Simulation summary

We ran r2SCAN+U on Sr2TiTaO6 [P4/mmm] and found that its E above hull is 26 meV per atom. We ran r2SCAN+rVV10 on AgTa2Se2S4 [C2/m] and found that its E above hull is 68 meV per atom, its cohesive energy (E_coh) is 4.94 eV atom⁻¹, its DOS at E_F is 0.29 per eV per atom, its bare Sommerfeld coefficient is 6.12 mJ/(mol K²), its crystallographic density D_x is 6.65 g/cm³ and its DFT+SOC formation energy is -0.764 eV atom⁻¹. When Ba3InN [P-1] is calculated with r2SCAN+rVV10, the E above hull is 64 meV per atom, the DOS at E_F is 0.33 per eV per atom and the bare Sommerfeld coefficient is 3.85 mJ/(mol K²). When V4CrAl3 [Pmmm] is calculated with r2SCAN, the E above hull is 81 meV per atom. We ran r2SCAN+rVV10 on WTcTe₄ [P1] and found that its E above hull is 9 meV per atom, its cohesive energy (E_coh) is 4.38 eV atom⁻¹, its DOS at E_F is 0.05 per eV per atom, its bare Sommerfeld coefficient is 0.66 mJ/(mol K²), its crystallographic density D_x is 8.43 g/cm³ and its DFT+SOC formation energy is -0.185 eV atom⁻¹. When GeP3 [R-3m] is calculated with r2SCAN, the E above hull is 50 meV per atom. We ran r2SCAN on ZrNbMn₄ [C2/m] and found that its E above hull is 14 meV per atom. When Y₂GaGe [P2₁/m] is calculated with r2SCAN, the E above hull is 0.0 meV per atom, the cohesive energy (E_coh) is 4.65 eV atom⁻¹, the DOS at E_F is 0.35 per eV per atom and the bare Sommerfeld coefficient is 3.28 mJ/(mol K²). When YZr₃ [P6̄m2] is calculated with r2SCAN, the E above hull is 87 meV per atom, the cohesive energy (E_coh) is 5.21 eV atom⁻¹, the DOS at E_F is 0.96 per eV per atom, the bare Sommerfeld coefficient is 9.04 mJ/(mol K²) and the crystallographic density D_x is 5.92 g/cm³. We ran r2SCAN on Ce₃Co₁₁B₄ [P6/mmm] and found that its E above hull is 11 meV per atom, its DOS at E_F is 0.58 per eV per atom and its bare Sommerfeld coefficient is 24.7 mJ/(mol K²). When CsRb2AgF6 [P21/c] is calculated with r2SCAN, the E above hull is 25 meV per atom. When CuNpI₆ [C2/m] is calculated with r2SCAN+U+rVV10, the E above hull is 85 meV per atom.